Computed values

1. orthorhombic CaPdIn (Pnma, orthorhombic): r²SCAN+rVV10 calculated bandgap 0.00 eV